Calculated properties

Compound & Case & Functional & Remark & Surface energy [J/m²] \\
\hline
(210) surface of antipolar orthorhombic (Pbca) Hf0.5Zr0.5O2 & long axis a, bare, lowest termination found & r2SCAN+rVV10 & not checked against measurements & 1.97 \\